{"compound": "CdSn₃S₃Te", "space_group": "Pmm2, orthorhombic", "method": "AM05", "remark": "doubtful", "electronic DOS in a window of about ±0.2 eV centered on the Fermi energy [states/eV per atom]": 0.103}
{"compound": "Cu₂AuGa", "space_group": "Fm3̄m, cubic", "method": "PBE", "electronic DOS in a window of about ±0.2 eV centered on the Fermi energy [states/eV per atom]": 0.269, "Fermi-surface average of vF [10⁵ m/s]": 11.97}
{"compound": "RuMoN2", "space_group": "R-3m", "system": "at 8 GPa", "method": "WC", "electronic DOS in a window of about ±0.2 eV centered on the Fermi energy [states/eV per atom]": 0.664, "Fermi-surface average of vF [10⁵ m/s]": 4.793}
{"compound": "Ta₂Zr₃C₅", "space_group": "P6̄m2, hexagonal", "method": "vdW-DF-cx", "electronic DOS in a window of about ±0.2 eV centered on the Fermi energy [states/eV per atom]": 0.558}
{"compound": "WC", "space_group": "R3m", "method": "r²SCAN", "electronic DOS in a window of about ±0.2 eV centered on the Fermi energy [states/eV per atom]": 0.403, "Fermi-surface average of vF [10⁵ m/s]": 4.666}
{"compound": "ZrPtNi₂Si₄", "space_group": "Pm, monoclinic", "method": "r²SCAN", "electronic DOS in a window of about ±0.2 eV centered on the Fermi energy [states/eV per atom]": 0.348}
{"compound": "γ-MoC", "space_group": "P-6m2", "method": "PBE+rVV10L", "electronic DOS in a window of about ±0.2 eV centered on the Fermi energy [states/eV per atom]": 0.211, "Fermi-surface average of vF [10⁵ m/s]": 5.636}
{"compound": "Ba₂RuNbO₆", "space_group": "P4/mmm, tetragonal", "system": "+1.6% isotropic strain within the (110) plane", "method": "PBE", "electronic DOS in a window of about ±0.2 eV centered on the Fermi energy [states/eV per atom]": 0.259, "E_strained − E_unstrained [meV/atom]": 5.894, "mean in-plane stress (negative in compression) [GPa]": 4.494}
{"compound": "NiCu", "space_group": "P6̄m2, hexagonal", "method": "PBEsol", "remark": "doubtful", "electronic DOS in a window of about ±0.2 eV centered on the Fermi energy [states/eV per atom]": 0.822, "spin polarisation near the Fermi level [%]": -15.67}
{"compound": "CrN", "space_group": "P-6m2", "system": "+2.4% biaxial strain in the (11-20) plane, other dimensions held", "method": "PBE", "electronic DOS in a window of about ±0.2 eV centered on the Fermi energy [states/eV per atom]": 0.743, "Fermi-surface average of vF [10⁵ m/s]": 3.163, "E_strained − E_unstrained [meV/atom]": 24.72, "mean in-plane stress (negative in compression) [GPa]": 20.32}
{"compound": "body-centered cubic Pt", "method": "rSCAN", "electronic DOS in a window of about ±0.2 eV centered on the Fermi energy [states/eV per atom]": 0.887, "Fermi-surface average of vF [10⁵ m/s]": 7.445}
{"compound": "MnCoPdNi", "space_group": "Pmmm, orthorhombic", "method": "WC", "electronic DOS in a window of about ±0.2 eV centered on the Fermi energy [states/eV per atom]": 1.149, "Fermi-surface average of vF [10⁵ m/s]": 2.527, "spin polarisation near the Fermi level [%]": -30.18, "largest atomic spin magnetic moment [μB]": 3.333}